Computed values

Crystal, Space group, System, Functional, Result
GeSi, P-6m2, -0.8% (0001) biaxial strain, DFT-r2SCAN, "energy relative to the unstrained cell 1.884 meV/atom; mean in-plane stress, positive in tension -1.796 GPa"
MgO3Zn2, P3m1, "(0001) in-plane biaxial strain of +1.5%, no out-of-plane cell relaxation", DFT-PBEsol, "energy relative to the unstrained cell 4.815 meV/atom; mean in-plane stress, positive in tension 4.509 GPa"
Ge3SiSn4, P3m1, +1.2% shear deformation between [0001] and [11-20], PET-OMat-S (machine-learned potential), energy relative to the unstrained cell 0.268 meV/atom; shear stress 0.269 GPa
Al3B4N6P, Imm2, +1% (100) biaxial strain, MACE-MPA-0 (machine-learned potential), "energy relative to the unstrained cell 2.691 meV/atom; mean in-plane stress, positive in tension 4.934 GPa"
MoO5Zr, Pm, +0.5% (010) biaxial strain, CHGNet 0.3.0+D3(BJ) (machine-learned potential), "energy relative to the unstrained cell 0.591 meV/atom; mean in-plane stress, positive in tension 1.308 GPa"
chalcopyrite ZnSnP2, I-42d, "+2.4% biaxial strain in the (100) plane, other dimensions held", PET-OMAD-S+D3(BJ) (machine-learned potential), "energy relative to the unstrained cell 12.28 meV/atom; mean in-plane stress, positive in tension 3.601 GPa"
Fe3PtNi8, Pmmm, +3% biaxial strain in the (100) plane, PET-OMat-S (machine-learned potential), "energy relative to the unstrained cell 13.79 meV/atom; mean in-plane stress, positive in tension 5.993 GPa"
MoS2, -, "ultrathin sheet, uniaxially strained in-plane by -1.6%, normal to a shortest lattice vector", DFT-PBEsol, "energy relative to the unstrained cell 3.312 meV/atom; uniaxial stress, positive in tension -2.240 N/m"